At the HSE06+D3(BJ) level, W on Hf's site near the interface of amorphous HfO2 on monolayer WS2 (5.7 Å into the amorphous HfO2 from interface 1, at a site bonded to 6 O) (remark: one site in one model; this method missed its lab check) shows a transition level above valence band of monolayer WS2 (+2/+1) of 1.62 eV, a transition level below conduction band of monolayer WS2 (+2/+1) of 0.45 eV, a transition level above valence band of amorphous HfO2 (+2/+1) of 2.92 eV and a transition level below conduction band of amorphous HfO2 (+2/+1) of 2.64 eV.